First-principles data

crystal & symmetry & system & theory & remark & result \\
\hline
orthorhombic YFeAl$_2$ & Cmcm, No. 63 & - & r2SCAN & - & E$_{form}$ -0.34 eV per atom \\
CaHgNi4 & F-43m & - & HSEsol & doubtful: the cells may be in different spin or electronic states, so their differences needn't come from the stated change & electronic density of states near the Fermi level (within about 0.2 eV) 0.441 states/eV per atom \\
trigonal CdHg$_5$Te$_6$ & P3m1, No. 156 & under uniaxial strain of -1.6% in the [0001] direction & PBEsol & - & V/N 34.2 Å³/atom \\
Sr2TaNbO7 & Cm & -1.5% biaxial strain in the (001) plane & r2SCAN & - & largest Sr–ligand distance in the first coordination shell 2.552 Å; ε$_⊥$ (normal to the (001) plane) 2.067 % \\